Q: What does r2SCAN+rVV10 give for a free-standing (001) film of 6 cation layers cut from polar orthorhombic (Pca21) Hf0.5Zr0.5O2 (polar axis c, Hf and Zr in alternate planes, 1×2 cell, with 2 × (OH⁻ added on the positive face and H⁺ added on the negative face), doped with 2 Gd for Hf and 1 O vacancy per 53 Å² cell, dopants in the outermost cation layer at the polarization's positive face) (remark: not checked against measurements; includes a lasting rearrangement of the host)?
A: The dissolution energy of bixbyite Gd2O3 with displaced host cations forming monoclinic HfO2 is -0.394 eV per Gd.

Q: What does LDA on r2SCAN+rVV10 geometries give for a freestanding (100)-oriented HfO2 thin film 6 cation layers thick, cut from the ferroelectric orthorhombic Pca2_1 phase (polar axis along c, 1×2 supercell, clean surfaces, 2 Gd substituting for Hf in the second cation layer, 1 O vacancy, both per 51 Å² supercell) (remark: not checked against measurements)?
A: The dissolution energy of bixbyite Gd2O3 with displaced host cations forming monoclinic HfO2 is 0.338 eV per Gd and the Δ(E_vac,near − E_vac,far) on doping (faces near to and far from the dopants) is -0.50 eV.

Task: estimate the r2SCAN+rVV10 result for a vacuum-separated ZrO2 (-111) slab containing 6 cation layers and constructed from the monoclinic structure (space group P21/c) (bare, defects per 44 Å²: 2 Gd on Zr and 1 V_O, dopant position: middle layers) (remark: not checked against measurements).
Answer: dissolution energy of bixbyite Gd2O3 with displaced host cations forming monoclinic ZrO2 0.673 eV per Gd and magnitude of the dopant-induced change in the vacuum potential step across the slab 0.45 eV